First-principles data

## ordered Cd3As1.5P0.5 (space group R-3m, no. 166)
MACE-MPA-0 (machine-learned potential) results
Hill-averaged shear modulus GH: 15.06 GPa
Hill-averaged Young's modulus: 40.98 GPa
elastic constant C11: 67.50 GPa
elastic constant C12: 37.36 GPa
elastic constant C13: 38.47 GPa
elastic constant C33: 77.55 GPa